HSE06-D3(BJ) run on OH-terminated α-cristobalite SiO₂(101) with 4.9 single Si-OH groups per nm², band of the O-H stretch of hydrogen-bonded OH bonded to Hf and Si (one mode per cell) at the reacting site after the step O-H* + HfI4 → O-HfI3* + HI, supercell cross-section 1.6 nm² (remark: the product may have lower forms) finished: average interatomic distance in the bonds that stretch = 0.974 Å